DFT results

Crystal & Space group & Case & Theory & Result \\
\hline
monoclinic Na$_2$H$_2$ClF$_3$ & #6 & +3% biaxial strain in the (001) plane & HSE06 hybrid DFT & distance from Na to its farthest first-shell neighbor 2.947 Å; relative change in the (001) interplanar spacing -1.804 % \\
orthorhombic Na$_2$InGaH$_4$ & #38 & - & r2SCAN meta-GGA & distance from Na to its farthest first-shell neighbor 2.610 Å \\
monoclinic KNaTl$_2$I$_4$ & #10 & -1.5% uniaxial strain along [100] & r2SCAN meta-GGA & distance from Na to its farthest first-shell neighbor 3.355 Å; mean lateral strain ε$_{lat}$ 0.540 % \\
orthorhombic RbNa$_2$H$_3$ & #71 & +0.75% uniaxial strain along [001] & HSE06 hybrid DFT & distance from Na to its farthest first-shell neighbor 2.384 Å; mean lateral strain ε$_{lat}$ -0.155 % \\
orthorhombic Na$_2$Pd$_3$O$_4$ & #71 & -1% uniaxial strain along [001] & HSE06 hybrid DFT & distance from Na to its farthest first-shell neighbor 2.350 Å; mean lateral strain ε$_{lat}$ 0.111 % \\
K2NaInI4 & P2/m & +0.75% uniaxial strain along [010] & r2SCAN meta-GGA & distance from Na to its farthest first-shell neighbor 3.364 Å; mean lateral strain ε$_{lat}$ -0.259 % \\
Cs2K3NaH4F2 & C2 & +1.5% biaxial strain in the (001) plane & r2SCAN meta-GGA & distance from Na to its farthest first-shell neighbor 2.485 Å; relative change in the (001) interplanar spacing -1.425 % \\